Computed values

transition state for the gas-phase ligand-exchange reaction Nb(CH₃O)₅ + SiH₂Cl₂ → Nb(CH₃O)₄Cl + SiH₂ClOCH₃, singlet PES, step 2/2 by ωB97X-D3(BJ) => separation of the silicon and oxygen atoms between which the reaction forms a bond 1.81 angstrom, MBO of the Si–O bond that forms in the reaction 0.67
TS(MoF₅ + Si₂H₆ → Mo(SiH₃)F₄ + SiH₃F, gas-phase silylation), on the doublet potential energy surface by ωB97X-D3(BJ) => breaking Mo–F bond length 2.31 angstrom, Mo-F Mayer bond order (breaking bond) 0.21, scissile Si–Si bond length 2.50 angstrom, Mayer bond order of the scissile Si–Si bond 0.47, length of the developing molybdenum–silicon bond 2.51 angstrom, Mayer bond index for the forming Mo-Si bond 0.81
3C-SiC (F-43m), nickel-on-silicon substitution (Ni_Si), spin state with total moment 0 μB for defect charge +2 and 1 μB for defect charge +1 by HISS (remark: such values missed their lab check) => ΔE_rel at q = +2, initial geometry q = +1 0.29 eV, S_HR in charge state +2, from the geometry of charge state +1 4.7, ħΩ (charge +2, +2/+1 configuration coordinate) 52 meV, ΔE_rel at q = +1, initial geometry q = +2 0.31 eV, S_HR in charge state +1, from the geometry of charge state +2 4.9, ħΩ (charge +1, +2/+1 configuration coordinate) 55 meV
gas-phase dissociation Mo(NtBu)(OH) → Mo(OH) + NtBu by B2GP-PLYP-D3(BJ)//ωB97X-D3(BJ) (remark: not checked against measurements) => energy required to break the bond at T = 0 K 5.20 eV
the reaction AlHI2* → AlHI* + I* on Al/Co-terminated CoAl(110) by rev-vdW-DF2 (remark: this method puts whole depositions too far uphill; an adsorbate has partly split) => reaction energy E_rxn, non-interacting separate adsorbates -0.42 eV
Fd-3m Ge_(1−x)N_x with x = 1.56% (6.8×10²⁰ substitutional N atoms per cm³), periodically repeated neutral dopants, lattice constants fixed at the undoped r2SCAN values, no SOC, L-point conduction band edge by HSE06 on r2SCAN geometries (remark: not checked against measurements) => E_c(Γ) − E_CBM in the undoped host -0.043 eV, energy separation of the Δ valley at 0.81 ΓX from the conduction band edge in the undoped material 0.323 eV
amorphous HfO₂ surface with an OH density of 6.7 nm⁻², reaction O-H* + HfCp2Cl2 → O-Hf(C5H5)Cl2* + CpH (HfCp2Cl2 = dichlorobis(cyclopentadienyl)hafnium), surface cell area 1.19 nm², p = 10 Pa by transition-state theory on HSE06-D3(BJ)//r2SCAN+rVV10 (remark: r2SCAN+rVV10 missed its lab check on sticking probabilities; one patch of a glass that a learned potential made; with estimated vibrations) => decadic logarithm of the rate coefficient in s⁻¹ for reaction out of the adsorbed state at 250 °C 3.2
ceria (CeO₂) (Fm-3m), titanium interstitial (Tiᵢ), under the most favourable growth conditions for the dopant, Δμ_Ti = -3.72 eV relative to the elemental phase by r2SCAN with HSE06 band edges (remark: a lower state may be missing; not checked against measurements) => formation energy in the +4 charge state with the Fermi level at the valence band maximum -7.01 eV, formation energy in the +3 charge state with the Fermi level at the valence band maximum -4.81 eV, formation energy in the +2 charge state with the Fermi level at the valence band maximum -2.84 eV, defect formation energy E^f for a mid-gap Fermi level 0.25 eV
gallium–scandium co-doped tetragonal Hf₀.₅Zr₀.₅O₂ (P42/nmc), on 6.25% and 6.25% of cation sites respectively, with 3.12% of O sites vacant as compensation, fully relaxed, single Hf₁₄Zr₁₄Ga₂Sc₂O₆₂ SQS by HSE06 on r2SCAN+rVV10 geometries (remark: not checked against measurements) => calculated band gap E_g (counting any defect levels) 5.6 eV
bare Ru(0001), reaction Hf(NMe2)4 → Hf(NMe2)3* + NMe2* (Hf(NMe2)4 = tetrakis(dimethylamido)hafnium) at a full inhibitor layer of 1,2,4-triazole (bound by triazole → C2H3N3*; 3.8 per nm²), 1.57 nm² cell by r2SCAN+rVV10 (remark: an unconfirmed saddle; the inhibitors move aside, over an unknown barrier) => transition-state Hf–N distance (reacting atoms) 3.51 angstrom, transition-state Hf–Ru distance (reacting atoms) 4.28 angstrom, transition-state N–Ru distance (reacting atoms) 2.20 angstrom
otherwise H-covered Si(001)-2×1, band of the bend of SiH bonded to Cl and two Si (the higher in wavenumber of 2 such; one mode per cell) at the reacting site before the step Cl* + H* → HCl(g) (with one atom from each of two neighbouring top atoms that aren't dimerised (SiH-Cl and GeH-H); each site atom also has an outer H), 2.4 nm² cell by rev-vdW-DF2 => ω_harm 737 cm⁻¹
rearranged form of amorphous Si3N4 with F and NH, after replacing 0.9 N per nm² by 3 F each, A = 1.16 nm² per surface cell by r2SCAN+rVV10 (remark: one patch of a glass that a learned potential made) => no. of broken back bonds (whole cell) 0.0
amorphous InGaZnO4, Ga atom (bonded to 4 O; 3.09 Å from the defect) at interstitial H (charge +1; as a hydroxyl; nearest metals Zn at 2.3 Å, Ga at 2.4 Å, Zn at 2.8 Å, In at 3.0 Å and Ga at 3.1 Å) by r2SCAN (remark: such values missed their lab check; a learned potential made the glass; the structure isn't a minimum in HSE06; includes a lasting rearrangement of the glass) => ⁷¹Ga quadrupole coupling constant (C_Q) -5.7 MHz, quadrupolar asymmetry parameter η_Q 0.29
Al₃Ni (Pnma), randomly placed Ni atoms on Al sites, 6.2 defects per 100 lattice sites, i.e. 8% of the Al sublattice by PBEsol (remark: the lattice partly rebuilt itself on relaxing; a cell changed shape, which a film might not allow) => root mean square deviation (RMSD) of atomic positions from the lattice sites 0.31 angstrom, largest principal strain against the perfect crystal at equal volume (in any cell, uncertain by up to 2 points) 12.1 %
the first transition state in the aqueous cleavage of the Zr-O bond of ZrF3-OZr(OH)3 (a cluster model of ZrO2) by H2O2 (keeping its O-O bond), 3 further explicit waters, etchant at 1 mol/L, a path on which the metal first binds the new group; at this point: Zr-O forms by ωB97M-V/SMD//B3LYP-D4 => Wiberg bond index (WBI) for the Zr-O bond to the departing group 0.44, intrinsic atomic orbital partial charge on the central zirconium atom 1.95 e, intrinsic atomic orbital (IAO) charge of the departing oxygen -0.82 e, Zr-O Wiberg bond order (forming bond) 0.05
zinc blende Ga0.75Sc0.25N with Y on 4.17% of the cation sites, stress-free, one quasi-random Ga34Sc12Y2N48 cell by PBEsol (remark: not checked against measurements) => ΔE vs. wurtzite (B4) 58.4 meV per formula unit
amorphous In-Ga-Zn oxide (In:Ga:Zn = 2:2:1), O atom (neighbours Zn at 1.89 Å (which has 4 O), In at 2.05 Å (5 O), In at 2.07 Å (6 O)), defect-free, quenched sample 2, 1 eV broadening, energy scale calibrated to ZnO's measured peak by LAK with a full core hole on r2SCAN geometries (remark: such values missed their lab check; a learned potential made the glass) => O K-edge XAS peak position (5th of 5 peaks) 542.4 eV
NiAl(110) with 1.1 Cl per nm² on its terrace, etch step *Al + *Cl → AlCl(g) (the Al is an adatom, and takes Cl from the terrace), A = 0.92 nm² per surface cell by r2SCAN+rVV10 (remark: not checked against measurements; a higher saddle may lie on the way) => forward activation energy 0.12 eV, barrier for the reverse step, starting from the adsorbed products 1.35 eV, highest overall barrier between any state and a later state, with the desorption step counted 2.86 eV
clean TiO₂-terminated (001) surface of tetragonal SrTiO₃, etch step *Ti + *OH + HCl(g) → *Ti-Cl + H2O(g) (HCl turning OH into H2O, with its Cl going to Ti; once the site has reacted with 1 HCl), A = 1.21 nm² per surface cell by transition-state theory on r2SCAN+rVV10 (remark: not checked against measurements; a barrierless path may exist; the barrier may be largely the molecule's release from another site; the products lie above the transition state) => lg(k/s⁻¹) at 25 °C, reactant already adsorbed 5.7, lg(k/s⁻¹) at 250 °C, reactant already adsorbed 8.9, lg(k/s⁻¹) at 600 °C, reactant already adsorbed 10.6
amorphous WO₃ slab with a surface OH density of 4.1 per nm², modeling the native oxide on tungsten, HfCl4 adsorbed on a full inhibitor layer of acetic acid (bound by AcOH + OH* → C2H3O2* + H2O; 3.4 per nm²), less one molecule per cell,, slab cell with a surface area of 1.46 nm² by transition-state theory on r2SCAN+rVV10 (remark: not checked against measurements; a structure isn't fully relaxed; one patch of a glass that a learned potential made; with estimated vibrations) => Arrhenius desorption activation energy of the intact molecule at 250 °C 1.43 eV, log10 of the desorption prefactor of the molecularly adsorbed species in s⁻¹ at 250 °C 17.1, log10[k_des,mol (s⁻¹)] at 150 °C -0.1, log10[k_des,mol (s⁻¹)] at 250 °C 3.2, log10[k_des,mol (s⁻¹)] at 350 °C 5.4
the gas-phase ligand exchange MoO2F2 + Zn(C2H5)2 → MoO2(C2H5)F + Zn(C2H5)F by transition-state theory with Eckart tunneling on ωB97M-V//ωB97X-D3(BJ) (remark: not checked against measurements; a lower saddle may exist; overstated, as the saddle lies below the reactants) => log10 k_HPL at 100 °C (k in cm³/molecule/s) -14.7, log10 k_HPL at 200 °C (k in cm³/molecule/s) -14.8, log10 k_HPL at 300 °C (k in cm³/molecule/s) -14.9, log10 k_HPL at 400 °C (k in cm³/molecule/s) -15.0
tetragonal (P42/nmc) ZrO2 with N on 1.56% of the anion sites and F on 1.56% of the anion sites, stress-free, Zr32O62NF cell by r2SCAN+rVV10 => density 6.082 g/cm^3, effective polar-mode frequency 205 cm⁻¹
initially clean Rh(100) after adsorption of 27.9 O atoms per nm², A = 1.15 nm² per surface cell by r2SCAN+rVV10 (remark: a rebuilt layer, which a real surface needn't reach; its electronic state is in doubt; this method missed its lab check on level shifts) => φ 7.29 eV, work function change upon surface modification 2.09 eV
gaseous SiH3(iPr-amd)⁺, doublet, rearranged, cation of: (N,N'-diisopropylacetamidinato)silane by ωB97X-D3(BJ) => ZPVE 7.541 eV
bare Cu(111) versus amorphous HfO2 with 6.7 OH per nm², initial uptake of methoxo(methyl)bis(methylcyclopentadienyl)hafnium after the inhibitor 3-hexyne (100 Pa; a full layer wherever it stays), precursor at 10 Pa by transition-state theory on r2SCAN+rVV10 (no better than guessing on published processes) (remark: this method missed its lab check on sticking probabilities; first steps on ideal surfaces, not a film's selectivity; one patch of a glass that a learned potential made; this approach missed its lab check on selectivity; uptake on Cu(111) is rough; uptake on HfO2 may be too low) => log10 of the uptake rate ratio of Cu(111) to HfO₂ at 250 °C -25.7, log10 of the uptake rate ratio of Cu(111) to HfO₂ at 350 °C -22.0
aqueous half-reaction [VOF4(OH)]²⁻ + H⁺ + e⁻ ⇌ [VOF4]²⁻ + H2O by ωB97M-V/C-PCM//B3LYP-D4 with no outer waters (remark: the same calculation in ωB97M-V/SMD missed its lab check) => standard reduction potential E° versus the standard hydrogen electrode 1.52 V
CH₂CNHC/Ni(111) by rev-vdW-DF2 (remark: this method missed its lab check) => formation energy (gas-phase references: CH₄, NH₃, H₂) 4.25 eV
the gas-phase reaction WCl5 + HOSiH2OSiH2OH → W(OSiH2OSiH2OH)Cl4 + HCl, second reactant: a molecular model of a pair of neighbouring silanols; surface modeled: silica by ωB97X-D3(BJ) => W–Cl bond distance (reacting bond, first reactant) 2.30 angstrom, first-reactant Mayer bond order for the W–Cl bond that undergoes reaction 1.10, q_Hirshfeld(W) in the first reactant 0.51 e, H-O distance (shorter reacting bond in the second reactant) 0.96 Å, H-O Mayer bond order (shorter reacting bond in the second reactant) 0.94, H-O distance (longer reacting bond in the second reactant) 0.97 Å
alpha-quartz SiO2 (P3221), Sb on Si's site by DD-RSH-CAM (remark: a charge may not be stable; the host's gap may be too wide; this method missed its lab check) => (0/1+) CTL above the VBM 5.85 eV, donor ionization energy (0/1+) 5.07 eV, acceptor ionization energy (1-/0) 6.00 eV, (1-/0) CTL below the CBM 4.92 eV
gaseous Si(CH2SiMe3)F3, name: trifluoro(trimethylsilylmethyl)silane by ωB97M-V//ωB97X-D3(BJ) (remark: the ion is at best metastable) => Si 3p component of the MO hosting the attached electron after geometry relaxation of the anion 41 %, Si 3s component of the MO hosting the attached electron after geometry relaxation of the anion 24 %, F 2p component of the MO hosting the attached electron after geometry relaxation of the anion 18 %, fraction of the relaxed anion's excess-electron orbital outside the occupied free-atom shells 9 %, root-mean-square orbital radius r_rms of the excess electron (relaxed anion) 1.9 angstrom
Pb-doped polar orthorhombic ZrO₂ (Pca2₁) with Pb on 6.25% of cation sites and charge-compensating vacancies on 3.12% of O sites, fully relaxed, single Zr₃₀Pb₂O₆₂ SQS by r2SCAN => mean static dielectric constant at fixed strain 26.9, static dielectric constant along the long a axis at fixed strain 23.6, ε_22^S (static) 27.5, clamped static relative permittivity along the polar axis c 29.5
In-Zn-O in the amorphous phase (In:Zn at. ratio 1:3), Zn atom (bonded to 4 O and 1 H; to 5 O without the defect; 1.92 Å from the defect) at interstitial H (charge -1; as H on metal; nearest metals Zn at 1.6 Å, Zn at 1.9 Å, In at 2.7 Å, Zn at 2.9 Å and Zn at 2.9 Å) by HSE06 on r2SCAN geometries (remark: such values missed their lab check; a learned potential made the glass; usually not the lowest form at this charge; includes a lasting rearrangement of the glass) => C_Q(⁶⁷Zn) 17.9 MHz